First-principles data

| compound | case | theory | remark | E<sub>⊥</sub> in the film (normal to the film plane, negative if opposing P) [MV/cm] |
|---|---|---|---|---|
| polar Pca2_1 Hf<sub>0.5</sub>Zr<sub>0.5</sub>O<sub>2</sub>(111) slab between the (0001) faces of two ruthenium electrodes shorted together | 6 cation planes thick, ordered alloy, at -1% biaxial strain, hcp Ru strained to fit the film, abrupt single-domain model, polarization counted from cubic fluorite | LDA on r²SCAN+rVV10 geometries | not checked against measurements | 1.4 |